According to r2SCAN with HSE06 band edges, C49-TiSi2 on AlGaAs2(001) (remark: this method failed a lab check: a barrier's change between two contacts on one III–V crystal; this method failed a lab check: a barrier's change between two nitrides or other such compounds on Si or Ge) has a φ$_{Bn}$ of 1.09 eV and a φ$_{Bp}$ of 0.65 eV.
At the r2SCAN level, ScGa/BP(001) shows an interfacial energy γ of 0.43 J m-2.
According to r2SCAN+rVV10, rhombohedral Bi$_3$Se$_4$(0001) on top of CsCl-type YbPd(111) has a work of separation per unit area of 2.75 J m-2, a shortest distance across the interface of 2.62 angstrom and a work function difference (Bi$_3$Se$_4$ minus YbPd) of 1.74 eV.
According to HSE06 + SOC, In0.1875Al0.8125Sb/InAs0.75Sb0.25 on InP0.4375Sb0.5625(001) (remark: a layer has next to no gap) has an electron barrier from In$_{0.1875}$Al$_{0.8125}$Sb into InAs$_{0.75}$Sb$_{0.25}$ of -1.457 eV, a hole barrier from In$_{0.1875}$Al$_{0.8125}$Sb into InAs$_{0.75}$Sb$_{0.25}$ of -0.010 eV, a theoretical bandgap of In$_{0.1875}$Al$_{0.8125}$Sb of 1.459 eV and a theoretical bandgap of InAs$_{0.75}$Sb$_{0.25}$ of -0.009 eV.
At the dielectric-dependent PBE0 level, 4H-SiC with a Zn$_{0.9}$Y$_{0.1}$O$_{1.05}$ overlayer (remark: a learned potential made the glass) shows a theoretical forbidden gap width of the dielectric of 3.213 eV.
According to r2SCAN+rVV10, Cu3Au(111) on Mo5Si3(101) (W5Si3 structure) has an interface separation energy of 3.31 J m-2, an effective work of adhesion min(W$_{sep}$, 2γ_metal) of 3.26 J m-2, an angle of contact of 0 degrees and an interface distance d$_{int}$ of 1.51 angstrom.
At the r2SCAN+rVV10 level, the interface between La(001) and fluorite-structured NiSi$_2$(111) shows an interface distance d$_{int}$ of 1.88 angstrom.
According to r2SCAN+rVV10, B2 HoRh(110) on top of orthorhombic ZrTe$_5$(010) has a work of separation per unit area of 1.45 J m-2, a shortest distance across the interface of 2.52 angstrom and a work function difference (HoRh minus ZrTe$_5$) of -0.79 eV.
According to r2SCAN+rVV10, the interface between CuAu(101) and MnP-structured IrSi(011) has an interface separation energy of 2.61 J m-2, an effective work of adhesion min(W$_{sep}$, 2γ_metal) of 2.61 J m-2, an angle of contact of 31 degrees and an interface distance d$_{int}$ of 1.81 angstrom.
According to r2SCAN with HSE06 band edges, AuPb$_2$/AlGaN$_2$(10-10) (remark: this method failed its lab check) has a φ$_{Bn}$ of 2.05 eV and a φ$_{Bp}$ of 2.14 eV.
At the r2SCAN+rVV10 level, monoclinic NbSb$_2$(20-1) on top of cubic GaSb(110) (remark: this method failed a lab check: work of separation) shows a work of separation per unit area of 0.75 J m-2.
According to r2SCAN+rVV10, vacancy-ordered double perovskite Cs$_2$ZrCl$_6$(110) on top of tetragonal GeO$_2$(100) has a work of separation per unit area of 0.12 J m-2, a shortest distance across the interface of 3.11 angstrom and an interface dipole (ID) of -0.01 eV.